Simulation summary

| Formula | Space group | System | Functional | Remark | Result |
|---|---|---|---|---|---|
| CoNi3Ge2Si2 | Pm, no. 6 | sheared by +2.25% between the [001] and [010] axes | PET-MAD-S 1.6 (machine-learned potential) | - | elastic strain energy 1.896 meV atom⁻¹; tangential stress 2.128 GPa |
| MnP-type nickel monosilicide | Pnma, no. 62 | (001) in-plane biaxial strain of -1.5% | GFN1-xTB (tight binding) | doubtful: it relaxed to a cell whose proportions differ from the given one's by over 8% | elastic strain energy 2.452 meV atom⁻¹; average in-plane stress (tensile positive) -1.660 GPa |
| Fe6SnGe2Si3 | P3m1, no. 156 | uniaxial [0001] strain of +1.2% | SevenNet-0 (machine-learned potential) | - | elastic strain energy 0.868 meV atom⁻¹; uniaxial stress (+ tensile, − compressive) 1.688 GPa |
| Ag2TaNbO6 | R3 | +1.6% biaxial strain in the (11-20) plane | r²SCAN | - | elastic strain energy 4.402 meV atom⁻¹; average in-plane stress (tensile positive) 3.547 GPa |
| Co6GeSi5 | Pmm2, no. 25 | uniaxial [001] strain of -0.75% | CHGNet 0.3.0 (machine-learned potential) | doubtful: it relaxed to a cell whose proportions differ from the given one's by over 8% | elastic strain energy 0.098 meV atom⁻¹; uniaxial stress (+ tensile, − compressive) -0.317 GPa |
| ordered Sn0.25Ge0.75Te | C2/m, no. 12 | uniaxial [100] strain of -3.6% | r²SCAN | - | elastic strain energy 7.625 meV atom⁻¹; uniaxial stress (+ tensile, − compressive) -2.286 GPa |
| ordered FeS0.5Se0.5 | - | 2D sheet, -1.5% uniaxial strain along the shortest lattice vector | PET-OMat-S+D3(BJ) (machine-learned potential) | - | elastic strain energy 1.079 meV atom⁻¹; 2D uniaxial stress σ (positive in tension) -0.701 N/m |
| Ag5In4Sn | Cm | -1% biaxial strain in the (010) plane | PBEsol | doubtful | elastic strain energy 0.777 meV atom⁻¹ |
| YBi2O4Cl | P4/mmm | +2.25% uniaxial strain along [001] | revTPSS | - | elastic strain energy 1.830 meV atom⁻¹; uniaxial stress (+ tensile, − compressive) 1.725 GPa |
| BaAg2TiSe4 | I222, no. 23 | (010) in-plane biaxial strain of -3% | PET-MAD-S 1.6 (machine-learned potential) | - | elastic strain energy 8.451 meV atom⁻¹; average in-plane stress (tensile positive) -1.710 GPa |
| GaAl2P2As | Imm2 | +1.5% shear strain between [001] and [100] | PBE | - | elastic strain energy 0.902 meV atom⁻¹; tangential stress 0.880 GPa |
| SrTiO3 | R3m | +2.25% biaxial strain in the (11-20) plane, other dimensions held | rev-vdW-DF2 | doubtful: the cells may differ in a second way, such as a distortion that only some of them made, so their differences needn't come from the stated change | elastic strain energy 12.72 meV atom⁻¹ |
| ZrGeO4 | I-4m2 | +1.5% biaxial strain in the (110) plane | PBE | - | elastic strain energy 3.593 meV atom⁻¹; average in-plane stress (tensile positive) 2.933 GPa |
| ordered InTe0.5Se0.5 | - | 2D sheet, biaxial in-plane strain ε = +1.5% | PBEsol | - | elastic strain energy 2.987 meV atom⁻¹; average in-plane stress σ2D (+ tensile, − compressive) 0.861 N/m |
| B19′ NiTi | - | ε_biax = -4.5% in the (010) plane, all other strains zero | PET-MAD-S 1.6 (machine-learned potential) | - | elastic strain energy 58.14 meV atom⁻¹; average in-plane stress (tensile positive) -16.71 GPa |
| Sn3STe2 | P-3m1 | +2% uniaxial strain along [0001] | PBE | - | elastic strain energy 1.600 meV atom⁻¹; uniaxial stress (+ tensile, − compressive) 0.898 GPa |
| BiTeI (bismuth telluride iodide) | - | 2D sheet, biaxial in-plane strain ε = -0.75% | r²SCAN | - | elastic strain energy 0.947 meV atom⁻¹; average in-plane stress σ2D (+ tensile, − compressive) -0.301 N/m |
| Ruddlesden-Popper barium orthostannate | I4/mmm, no. 139 | ε_biax = -3.6% in the (001) plane, all other strains zero | CHGNet 0.3.0+D3(BJ) (machine-learned potential) | - | elastic strain energy 34.71 meV atom⁻¹; average in-plane stress (tensile positive) -10.61 GPa |
| ordered HfSe1.75Te0.25 | Pm, no. 6 | (001) in-plane biaxial strain of +3% | PET-OMAD-S+D3(BJ) (machine-learned potential) | - | elastic strain energy 14.59 meV atom⁻¹; average in-plane stress (tensile positive) 3.279 GPa |
| CuInTe2 (copper indium telluride) | C2/m, no. 12 | ε_biax = +1% in the (100) plane, all other strains zero | MACE-MPA-0 (machine-learned potential) | - | elastic strain energy 1.591 meV atom⁻¹; average in-plane stress (tensile positive) 0.967 GPa |
| MnVO4 | Cmmm, no. 65 | (001) in-plane biaxial strain of -2% | PET-OMat-S (machine-learned potential) | - | elastic strain energy 8.240 meV atom⁻¹; average in-plane stress (tensile positive) -6.861 GPa |
| ordered W0.5Mo0.5 | Cmmm, no. 65 | +1.6% strain along the [001] axis, no transverse cell relaxation | AM05 | doubtful | elastic strain energy 6.076 meV atom⁻¹ |
| Li2CoRhO4 | C2/m | -1% biaxial strain in the (100) plane | PET-OMat-S (machine-learned potential) | - | elastic strain energy 1.896 meV atom⁻¹; average in-plane stress (tensile positive) -3.414 GPa |
| Pb4SnSe5 | I4/mmm, no. 139 | (001) in-plane biaxial strain of +2.4% | SevenNet-l3i5 (machine-learned potential) | - | elastic strain energy 11.24 meV atom⁻¹; average in-plane stress (tensile positive) 2.381 GPa |